Computed values

CdZn2S3 (space group Cc), Cr substitutional on Zn (Cr(Zn)), site at 0.0 0.25 0.5, multiplicity 4, Wyckoff letter a
functional: r2SCAN with HSE06 band edges
(+/2+) CTL above the VBM: 0.33 eV
(+/2+) CTL below the CBM: 2.49 eV
(0/+) CTL above the VBM: 1.16 eV
(0/+) CTL below the CBM: 1.66 eV
(-/0) CTL above the VBM: 2.61 eV
(-/0) CTL below the CBM: 0.21 eV

β-MgMoO4 (space group C2/m), Li substitutional on Mg (Li(Mg)), Wyckoff site 4g, x = 0, y = 0.18, z = 0
functional: HSE06
(-/+) CTL above the VBM: 1.10 eV
(-/+) CTL below the CBM: 4.10 eV

MgMoTeO6 (space group P2_12_12), Mg on the Te site (Mg(Te))
functional: r2SCAN+rVV10 with HSE06 band edges
remark: further charges may be stable
(2-/-) CTL above the VBM: 2.01 eV
(2-/-) CTL below the CBM: 2.18 eV

cubic InAs (space group F-43m), H in an interstitial position (H(i))
functional: HSE06
(0/+) CTL above the VBM: 0.43 eV
(0/+) CTL below the CBM: 0.00 eV

orthorhombic BaCu2Se2, Cu self-interstitial (Cu(i))
functional: HSE06
(0/+) CTL above the VBM: 1.65 eV
(0/+) CTL below the CBM: 0.03 eV

antiperovskite Mg3BiN, Mg self-interstitial (Mg(i))
functional: r2SCAN with HSE06 band edges
remark: further charges may be stable
(+/2+) CTL above the VBM: 1.25 eV
(+/2+) CTL below the CBM: 0.02 eV
(0/+) CTL above the VBM: 1.26 eV
(0/+) CTL below the CBM: 0.00 eV

HfO2 (space group Pca2_1), Hf vacancy defect (Vac(Hf))
functional: PBE0
remark: the host may rearrange around v_Hf(-1); v_Hf can rearrange into a lower defect
(2-/-) CTL above the VBM: 2.27 eV

wurtzite-stannite Cu2ZnGeS4, Al substitutional on Ge (Al(Ge))
functional: r2SCAN with HSE06 band edges
(-/0) CTL above the VBM: 0.09 eV
(-/0) CTL below the CBM: 1.68 eV

BaZrN2 (space group P4/nmm), Zr vacancy defect (Vac(Zr))
functional: HSE06
remark: further charges may be stable
(4-/3-) CTL above the VBM: 1.74 eV
(4-/3-) CTL below the CBM: 0.32 eV

ordered CdTe0.25Se0.75 (space group P-43m), Li substitutional on Cd (Li(Cd))
functional: HSE06
remark: further charges may be stable
(-/+) CTL above the VBM: 0.21 eV
(-/+) CTL below the CBM: 1.21 eV

NaLuS2 (space group R-3m), F substitutional on S (F(S))
functional: r2SCAN with HSE06 band edges
remark: further charges may be stable
(0/+) CTL above the VBM: 3.23 eV
(0/+) CTL below the CBM: 0.05 eV

lithiowodginite (LiTa3O8), Li self-interstitial (Li(i))
functional: DD-RSH-CAM
remark: further charges may be stable
(0/+) CTL above the VBM: 5.67 eV
(0/+) CTL below the CBM: 0.54 eV